RhRu2Sc3 (space group P4/mmm, No. 123) / r²SCAN / ε_2^inter(3 eV) 12 / ε_2^inter(5 eV) 13
KS2Zr (space group R-3m, No. 166) / r²SCAN / ε_2^inter(3 eV) 4.6 / ε_2^inter(5 eV) 3.2
BaFeSi3 (space group I4mm, No. 107) / r²SCAN / ε_2^inter(3 eV) 15 / ε_2^inter(5 eV) 11
GaInMg (space group P-62m, No. 189) / r²SCAN / ε_2^inter(0.5 eV) 79 / ε_2^inter(0.75 eV) 82 / ε_2^inter(1 eV) 84 / ε_2^inter(1.25 eV) 78 / ε_2^inter(1.5 eV) 67 / ε_2^inter(2 eV) 32
Ce2N6NbW (space group P21/c, No. 14) / r²SCAN / ε_2^inter(0.5 eV) 23 / ε_2^inter(0.75 eV) 14 / ε_2^inter(1 eV) 8.8 / ε_2^inter(1.25 eV) 11 / ε_2^inter(1.5 eV) 8.6 / ε_2^inter(2 eV) 15
AuLa2Pd4Zn3 (space group P-4m2, No. 115) / r²SCAN / ε_2^inter(3 eV) 11 / ε_2^inter(5 eV) 4.6
BiSSc2 (space group R3m, No. 160) / r²SCAN / ε_2^inter(0.5 eV) 22 / ε_2^inter(0.75 eV) 13 / ε_2^inter(1 eV) 17 / ε_2^inter(1.25 eV) 20 / ε_2^inter(1.5 eV) 19 / ε_2^inter(2 eV) 17
Cr2TiW (space group Fm-3m, No. 225) / r²SCAN / ε_2^inter(0.5 eV) 37 / ε_2^inter(0.75 eV) 20 / ε_2^inter(1 eV) 9.7 / ε_2^inter(1.25 eV) 9.3 / ε_2^inter(1.5 eV) 14 / ε_2^inter(2 eV) 27
AsLa3Te2 (space group Immm, No. 71) / r²SCAN+rVV10 / ε_2^inter(3 eV) 4.6 / ε_2^inter(5 eV) 9.1
CuGe2PtSr (space group I-4m2, No. 119) / r²SCAN / ε_2^inter(3 eV) 11 / ε_2^inter(5 eV) 6.8
CMgNiRh2 (space group P4/mmm, No. 123) / r²SCAN / ε_2^inter(3 eV) 11 / ε_2^inter(5 eV) 6.1
Ba3Bi4Mg2 (space group C2/m, No. 12) / r²SCAN+rVV10 / ε_2^inter(3 eV) 16 / ε_2^inter(5 eV) 6.8
Sb4Sc3Zr (space group Cmmm, No. 65) / r²SCAN+rVV10 / ε_2^inter(0.5 eV) 10 / ε_2^inter(0.75 eV) 12 / ε_2^inter(1 eV) 10 / ε_2^inter(1.25 eV) 12 / ε_2^inter(1.5 eV) 12 / ε_2^inter(2 eV) 16
Ba2MgPd4Ge3 (space group P-4m2) / r²SCAN / ε_2^inter(0.5 eV) 70 / ε_2^inter(0.75 eV) 45 / ε_2^inter(1 eV) 25 / ε_2^inter(1.25 eV) 20 / ε_2^inter(1.5 eV) 17 / ε_2^inter(2 eV) 10
TiPd4 (space group I4/m) / r²SCAN / ε_2^inter(3 eV) 17 / ε_2^inter(5 eV) 5.7
Pt4Y2Zn5 (space group Fmmm, No. 69) / r²SCAN / ε_2^inter(3 eV) 10 / ε_2^inter(5 eV) 7.3
FeHfRhZr (space group F-43m, No. 216) / r²SCAN / ε_2^inter(0.5 eV) 50 / ε_2^inter(0.75 eV) 33 / ε_2^inter(1 eV) 31 / ε_2^inter(1.25 eV) 29 / ε_2^inter(1.5 eV) 21 / ε_2^inter(2 eV) 19
Al2Co3Ga (space group P4/mmm, No. 123) / r²SCAN / ε_2^inter(3 eV) 10 / ε_2^inter(5 eV) 8.6
Ag2Cl8SnY (space group P2/m, No. 10) / r²SCAN+rVV10 / ε_2^inter(3 eV) 0.33 / ε_2^inter(5 eV) 2.1
Mg3Rh3Ga2B (space group P-62m) / r²SCAN / ε_2^inter(0.5 eV) 61 / ε_2^inter(0.75 eV) 60 / ε_2^inter(1 eV) 33 / ε_2^inter(1.25 eV) 31 / ε_2^inter(1.5 eV) 27 / ε_2^inter(2 eV) 20
AlNiPdZr (space group P63mc, No. 186) / r²SCAN / ε_2^inter(3 eV) 17 / ε_2^inter(5 eV) 9.7
GeRh3Zn2 (space group P-3m1, No. 164) / r²SCAN / ε_2^inter(3 eV) 14 / ε_2^inter(5 eV) 5.3
B2CrFe (space group Pmc21, No. 26) / r²SCAN / ε_2^inter(0.5 eV) 36 / ε_2^inter(0.75 eV) 43 / ε_2^inter(1 eV) 40 / ε_2^inter(1.25 eV) 37 / ε_2^inter(1.5 eV) 30 / ε_2^inter(2 eV) 24
Cu2Au5Zn2 (space group C2/m) / r²SCAN / ε_2^inter(0.5 eV) 89 / ε_2^inter(0.75 eV) 73 / ε_2^inter(1 eV) 46 / ε_2^inter(1.25 eV) 24 / ε_2^inter(1.5 eV) 17 / ε_2^inter(2 eV) 8.2